DFT results

With r²SCAN+rVV10, we obtain for Ga$_8$Te$_2$Se$_3$S$_3$ (space group P3m1) a theoretical smallest direct gap of 0.631 eV.
Calculations on TaNb2C3 (space group P2/m) with DFT (PBEsol) yield an energy of formation of -0.7 eV/atom.